Calculations on monoclinic GaAlAg2Se2Te2 [C2] with B3PW91 yield a calculated smallest direct gap of 1.964 eV.
With DD-r²SCANH, we obtain for tetragonal AlScN2 [P4/mmm] (+1.6% biaxial strain in the (001) plane) a calculated smallest direct gap of 1.902 eV.
With HSE, we obtain for defect chalcopyrite In2ZnTe4 a calculated smallest direct gap of 1.693 eV. Experimentally, it has a smallest direct gap of 1.87 eV (reflectivity).
Calculations on rock-salt CaO [Fm-3m] (+3% uniaxial strain along [110]) with LDA (VWN) yield a calculated smallest direct gap of 3.769 eV. Experimentally, unstrained CaO (NaCl type, Fm-3m) has a smallest direct gap of 6.88 eV (single crystal, 2 K, direct gap at X point).